Calculations on an O atom (in C9H17N2O3Zr; bonded to H and O; accepting an H bond from O, donating an H bond to O) of the adsorbed product of the step O-Zr(C5H5)(NMe2)2* + O3 → O-Zr(C5H5)(NMe2)(NMeCH2-OOOH)* (earlier: ZrCp(NMe2)3 binds at O-H and loses NMe2 as HNMe2) on (101)-oriented α-cristobalite SiO₂ with a single-silanol surface concentration of 4.9 × 10¹⁴ cm⁻² (adsorbate coverage of 0.61 per nm²) with PBEsol ΔSCF on r²SCAN+rVV10 geometries (remark: its lab check passed, but had no case like this; the product may have lower forms; less sure, as electrons probably drifted into a level that the hole pulls down) yield a core-level O 1s binding energy (from the vacuum level of the adsorbate-free surface, calibrated to one measured line) of 539.10 eV and a core-level O 1s binding-energy shift (relative to the substrate's own line) of 1.16 eV.
With ωB97X-D3(BJ), we obtain for the product complex of the gas-phase protolysis CoCp2 + HCOOH → Co(HCOO)Cp + CpH (doublet) a H-C distance (bond that the reaction forms) of 1.10 Å and a H-C Mayer bond order (bond that the reaction forms) of 0.92.
Calculations on a Si atom (in SiH2; bonded to 2 H, and to 2 Si and Ni of the surface) of reacted SiH3 (split into SiH2 (on Ni and Si) and H (on Si)) on bare Pnma-NiSi(010) (shortest cell edge along b) (adsorbate coverage of 0.89 per nm²) with r²SCAN on r²SCAN+rVV10 geometries (remark: the thin slab distorts; the surface is metastable, as it has a lower form; other products may be lower) yield a Bader charge of Si (ground state) of 1.15 e, a Bader charge of Si (with the core hole, counting its charge) of -0.17 e and an adsorbate's gain of Bader electrons with the core hole (which overstates the charge transfer) of 1.66.
With DFT-r2SCAN, we obtain for an O atom (neighbours Ga at 1.81 Å (which has 4 O), In at 2.14 Å (6 O), In at 2.16 Å (4 O); 2.74 Å from the defect) at an O vacancy holding two H (charge 0; as two H on metals; the missing O was bonded to 2 In, 1 Ga and 1 Zn; nearest metals Zn at 1.9 Å, Ga at 2.1 Å, In at 2.5 Å, In at 3.1 Å and In at 3.6 Å) in a-In–Ga–Zn–O with cation ratio In:Ga:Zn = 3:2:1 (remark: not checked against measurements; a learned potential made the glass; with the core hole its sign may differ) an initial-state O 1s binding-energy shift (relative to its element's mean in the defect-free film) of -0.51 eV and an initial-state O 1s binding-energy shift (relative to the same atom without the defect) of -0.65 eV.
Calculations on L10 TiGa ((100) single crystal, transport along [010], fully diffuse surface scattering (p = 0)) with r²SCAN + a Boltzmann size-effect model (remark: not checked against measurements; its bulk resistivity comes from a calculation that missed its lab check) yield a square-wire resistivity at 295 K (5 nm wide) of 21.4 μΩ cm, a square-wire resistivity at 295 K (10 nm wide) of 16.7 μΩ cm and a square-wire resistivity at 295 K (20 nm wide) of 14.3 μΩ cm.
Calculations on the gas-phase dissociative ionization e⁻ + VCl3(OEt) → VCl3 + OEt⁺ (rearranged) + 2 e⁻ with PBE0-D3(BJ)//ωB97X-D3(BJ) (remark: not checked against measurements) yield a thermochemical threshold energy at 0 K of 9.54 eV.
With r²SCAN+rVV10, we obtain for BuNH2 adsorbed on bare θ-TaN(0001), ending in Ta (coverage 1.12 per nm², intact) (remark: the surface is metastable, as it has a lower form) a net Bader charge on the adsorbate of -0.05 e and a work function change on adsorption of -1.43 eV.
With TASK on r²SCAN geometries, we obtain for Bi-substituted Si (Fd-3m, dopant site fraction 3.12%, dopant density 1.5×10²¹ cm⁻³) (neutral dopants in a periodic supercell, undoped r2SCAN lattice parameters, without SOC) (remark: not checked against measurements) a Fermi level above the conduction band edge (undoped host with as many electrons in rigid bands) of 0.361 eV and a density of states at the Fermi level (undoped host with as many electrons in rigid bands) of 7.6e+21 per eV per cm³.
With r²SCAN+rVV10, we obtain for the etch step NF3(g) → F (on 1 Pt) + NF2 (on 1 Pt) (NF3 breaking its N-F bond) on bare Pt(111) (1.07 nm² cell) (remark: its electronic state is in doubt) a F-N distance at the transition state (a bond that the reaction breaks) of 1.67 Å and a lower bound on the transition state's imaginary frequency of 280 cm-1.
With ωB97M(2)//PBE0-D3(BJ), we obtain for the gas-phase reaction GeMe3(dmp) → GeMe3 + dmp (dmp: 3-dimethylaminopropyl) (remark: not checked against measurements) a bond dissociation enthalpy at 298 K of 332.6 kJ/mol.
With r²SCAN+rVV10, we obtain for Hf(NMe2)4 adsorbed on Si0.5Ge0.5(100)-(2×1), with one Cl on each dimer atom (coverage 0.82 per nm², reacted: HfC8H24N4Cl (with Cl from the surface, on Si)) (remark: not checked against measurements; one random arrangement of the alloy; other products may be lower) a reactive adsorption energy from the gas (negative if exothermic) of -1.11 eV.
With ωB97X-D3(BJ), we obtain for the ligand redistribution RhCl(CO)₂(g) + SiH(CH₃)₃(g) → RhH(CO)₂(g) + SiCl(CH₃)₃(g) a reaction entropy at 298 K and 1 bar of 7.3 J/(mol K) and a zero-point contribution to the reaction enthalpy of -4.0 kJ/mol.
With DFT-HSE06, we obtain for a vanadium atom replacing one tungsten atom in a freestanding 2H-phase WS₂ monolayer biaxially stretched by 2% (remark: the carrier is lower when delocalised; such values missed their lab check) a transition level above valence band (+1/0) of -0.37 eV, a transition level below conduction band (+1/0) of 2.25 eV and a transition level relative to the vacuum level (+1/0) of -6.40 eV.
With r²SCAN-D4//ωB97X-D3(BJ), we obtain for the electron-attachment-induced cleavage of vapor-phase LuH₃ into neutral LuH₂ and the atomic hydrogen anion (remark: not checked against measurements) a thermochemical threshold energy at 0 K of 2.28 eV.
Calculations on a C atom (bonded to 2 H, C and Si) of intact adsorbed Si(nPr)(OMe)3 on bare Cu(111) (coverage 0.67 per nm²) with r²SCAN on r²SCAN+rVV10 geometries yield a Bader charge of C (ground state) of -0.69 e.
With rev-vdW-DF2 on r²SCAN+rVV10 geometries, we obtain for one Na atom on free-standing pristine monolayer 1H-MoS2, at 2% biaxial tension (remark: not checked against measurements) a barrier to pass through the sheet from where it lands of 6.77 eV.